| Crystal | Symmetry | Case | Method | Remark | Result | experimental value |
|---|---|---|---|---|---|---|
| CoV$_{3}$W$_{2}$Te$_{12}$ | #156 | double counting: fixed, bands: r2scan, kelvin: 600 | r2SCAN+DMFT at 600 K with a fixed double counting | - | magnetic-ion PDOS normalized to the total DOS at the poorer DMFT gap edge (0 when the gap is absent or determined by a wide band) 0.00 % | - |
| Lu2Ta3ReRu8OsSn5 | Pmm2 | - | r²SCAN | - | volume 16.5 Å³/atom | - |
| alpha-MnMoO$_{4}$ | - | - | r²SCAN | - | ΔE$_{f}$ -2.14 eV per atom | formation enthalpy = -2.059 eV/atom (298 K) |
| V$_{16}$Zn$_{3}$Sn$_{5}$ | #123 | - | r²SCAN | - | largest atom-resolved magnetic moment 1.63 μ_B; magnetic polarization J 0.00 T; abs((N_↑ − N_↓)/(N_↑ + N_↓)) at E$_{F}$ 0.00 % | - |
| Y$_{5}$N$_{4}$ | #166 | - | r²SCAN | - | volume 16.7 Å³/atom | - |
| TaV$_{2}$In | #63 | - | r²SCAN | - | ΔE$_{f}$ -0.11 eV per atom | - |
| Ga$_{3}$TiO$_{6}$ | #2 | - | r2SCAN+U | - | net magnetic moment μ 0.00 Bohr magnetons per atom | - |
| MnZrSe$_{3}$ | #129 | - | r2SCAN+rVV10 | the magnetic order is undecided | net magnetic moment μ 0.05 Bohr magnetons per atom | - |